{"formula": "tetragonal ZrAu5Zn4", "sg": "P4/mmm", "xc": "r2SCAN", "formation energy from the elements [eV/atom]": -0.32}
{"formula": "tetragonal VNi2Ir", "sg": "I-4m2", "xc": "r2SCAN", "reflectivity at 450 nm [%]": 74, "reflectivity at 550 nm [%]": 69, "reflectivity at 633 nm [%]": 65, "reflectivity at 650 nm [%]": 64}
{"formula": "triclinic PbOsF6", "sg": "P-1", "xc": "r2SCAN", "number of electrons in occupied 6s states per Pb atom": 1.9, "centroid of the occupied Pb 6s PDOS (E_VBM = 0) [eV]": -6.86, "number of electrons in occupied 6p states per Pb atom": 0.6, "centroid of the occupied Pb 6p PDOS (E_VBM = 0) [eV]": -6.17, "number of electrons in occupied 5d states per Os atom": 5.4, "centroid of the occupied Os 5d PDOS (E_VBM = 0) [eV]": -3.89}
{"formula": "Rb3TlPu2Se6", "sg": "C2/m", "xc": "r2SCAN+rVV10", "VB effective density of states at 300 K [cm⁻³]": 1.1e+20, "energy offset ΔE to the next same-spin valence band [eV]": 0.34, "splitting between the highest spin-up and highest spin-down valence states [eV]": 0.06}
{"formula": "rhombohedral CsLi6BiO6", "sg": "R-3m", "xc": "r2SCAN", "V/N [Å^3/atom]": 11.1}
{"formula": "1T-HfSe2", "sg": "P-3m1", "xc": "GW (G0W0@r2SCAN)", "calculated electronic band gap [eV]": 1.50, "experimental value": "band gap 1.13 eV (CdI2 type, indirect, optical absorption)"}
{"formula": "trigonal AgCoInF6", "sg": "P-31c", "xc": "r2SCAN+U", "modulus of rigidity [GPa]": 14.9, "elastic modulus [GPa]": 40.8, "ν": 0.37, "ρ [g/cm3]": 4.97, "B [GPa]": 40.8, "universal anisotropic index": 1.5}
{"formula": "tetragonal Ti3NbMn2", "sg": "P4/mmm", "xc": "r2SCAN", "magnitude of the Mn quadrupole coupling constant [MHz]": 9.98, "Mn NQR frequency ν_NQR (highest line) [MHz]": 2.99}
{"formula": "orthorhombic K2UI5", "sg": "Pnma", "xc": "r2SCAN+U", "number of electrons in occupied 3p states per K atom": 6.0, "centroid of the occupied K 3p PDOS (E_VBM = 0) [eV]": -13.93, "number of electrons in occupied 6d states per U atom": 1.8, "number of electrons in occupied 5f states per U atom": 3.2, "centroid of the occupied U 5f PDOS (E_VBM = 0) [eV]": -0.15, "number of electrons in occupied 5p states per I atom": 5.4}
{"formula": "rhombohedral VFeCo2", "sg": "R-3m", "xc": "r2SCAN", "number of electrons in occupied 3d states per V atom": 3.9, "EF-referenced center of mass of the occupied V 3d partial DOS [eV]": -2.57, "number of electrons in occupied 3d states per Fe atom": 6.8, "EF-referenced center of mass of the occupied Fe 3d partial DOS [eV]": -2.77, "number of electrons in occupied 3d states per Co atom": 7.8, "EF-referenced center of mass of the occupied Co 3d partial DOS [eV]": -2.41}
{"formula": "monoclinic AgAs2O6", "sg": "C2/c", "xc": "r2SCAN", "antiferromagnetic transition temperature [K]": 31, "mean-field ordering temperature [K]": 98, "θCW [K]": -85, "bandwidth of the spin-wave dispersion [meV]": 54, "maximum spin wave speed c_max [km s⁻¹]": 18, "minimum spin-wave velocity [km s⁻¹]": 8.1}
{"formula": "Pu2BrF4", "sg": "R-3m", "xc": "r2SCAN", "distance between the nearest plutonium and fluorine atoms [angstrom]": 2.41, "distance between the nearest bromine and fluorine atoms [angstrom]": 3.28}